At the r2SCAN level, cubic BN (F-43m) with Be on 1.56% of the B sites (1.3×10²¹ cm⁻³) (periodic array of neutral dopants, at the undoped r2SCAN lattice, no spin-orbit coupling) (remark: not checked against measurements) shows a p/NA of 1.

At the r2SCAN level, Sb-doped CdTe (F-43m, 9.0×10²⁰ cm⁻³, 6.25% of Te sites substituted) (ordered doping with neutral centers, lattice parameters constrained to undoped r2SCAN+rVV10 values, excluding spin-orbit coupling) (remark: not checked against measurements) shows a p/NA of 1.

According to TASK on r2SCAN geometries, Ge (Fd-3m) with Mg on 1.56% of the Ge sites (6.8×10²⁰ cm⁻³) (periodic array of neutral dopants, at the undoped r2SCAN lattice, no spin-orbit coupling, conduction band edge taken at L) (remark: not checked against measurements) has a p/NA of 2.

According to TASK on r2SCAN geometries, Zn-doped SiGe (F-43m, 3.7×10²⁰ cm⁻³, 1.56% of Ge sites substituted) (ordered alloy, neutral dopants in a periodic supercell, undoped r2SCAN lattice parameters, without SOC) (remark: not checked against measurements) has a p/NA of 2.

According to r2SCAN, Li-doped ZnTe (F-43m, 2.8×10²⁰ cm⁻³, 1.56% of Zn sites substituted) (ordered doping with neutral centers, lattice parameters constrained to undoped r2SCAN+rVV10 values, excluding spin-orbit coupling) (remark: not checked against measurements) has a p/NA of 1.

At the r2SCAN level, BAs (F-43m) with 6.25% of the B atoms replaced by Mg (2.3×10²¹ cm⁻³) (periodically repeated neutral dopants, lattice constants fixed at the undoped r2SCAN values, no SOC) (remark: not checked against measurements) shows a p/NA of 1.

At the HSE06 on r2SCAN geometries level, As-doped CdTe (F-43m, 4.5×10²⁰ cm⁻³, 3.12% of Te sites substituted) (ordered doping with neutral centers, lattice parameters constrained to undoped r2SCAN+rVV10 values, excluding spin-orbit coupling) (remark: not checked against measurements) shows a p/NA of 1 and a calculated undoped host band gap of 1.543 eV.

According to LAK on r2SCAN geometries, Zn-doped InSb (F-43m, 9.0×10²⁰ cm⁻³, 6.25% of In sites substituted) (ordered doping with neutral centers, lattice parameters constrained to undoped r2SCAN+rVV10 values, excluding spin-orbit coupling) (remark: not checked against measurements) has a p/NA of 1.

According to LAK on r2SCAN geometries, SiGe (F-43m) with 6.25% of the Ge atoms replaced by Mg (1.5×10²¹ cm⁻³) (ordered alloy, neutral dopants in a periodic supercell, undoped r2SCAN lattice parameters, without SOC) (remark: not checked against measurements; one dopant per cell can't show mixed charge states) has a p/NA of 2.

At the TASK on r2SCAN geometries level, C-doped GaP (F-43m, 7.7×10²⁰ cm⁻³, 3.12% of P sites substituted) (periodically repeated neutral dopants, lattice constants fixed at the undoped r2SCAN values, no SOC) (remark: not checked against measurements) shows a p/NA of 1.

At the HSE06 on r2SCAN geometries level, P-4m2 Si3Ge with 7.5×10²⁰ Be atoms/cm³ occupying 2.08% of the Si positions (ordered alloy, neutral dopants (periodic supercell), site neighbored by 2 Si and 2 Ge, pristine r2SCAN lattice, site symmetry mm2, spin-orbit coupling excluded) (remark: not checked against measurements; another form is close in energy, and other methods may prefer it) shows a p/NA of 2.